DFT (r2SCAN) predicts that the (010) surface of RuRh16Pt7 in Cm has a surface energy of 2.50 J/m2.